Simulation summary

| Crystal | Space group | Functional | ΔEf [eV/atom] |
|---|---|---|---|
| La3CuO2S3 | No. 62 | vdW-DF3-opt2 | -2.6 |